DFT results

Crystal & Case & Theory & Solution energy of Zr on the Nb site [eV] & Enthalpy of solution of Zr substituting for Nb at the solubility limit [eV] & Zr_Nb defect relaxation volume ΔV$_{rel}$ [Å^3] \\
\hline
β-diniobium carbide & dilute Zr solute & DFT (r2SCAN) & -0.07 & 0.51 & 3.8 \\